Computed values

## BaCoIn3 (space group Pm-3m), with the lattice vectors of BaRuIn3
AM05 results
remark: doubtful
total magnetic moment per atom: 0.00 μB/atom

## AuCrO2 (space group P63/mmc)
r²SCAN+SOC results
remark: not the ground state
total magnetic moment per atom: 0.75 μB/atom

## CmNi2 (space group Fd-3m)
DFT (PBEsol) results
remark: not the ground state
total magnetic moment per atom: 2.32 μB/atom

## D03 Fe3Ga, shear strain of +2.25% between the [001] and [110] directions
r2SCAN meta-GGA results
total magnetic moment per atom: 1.92 μB/atom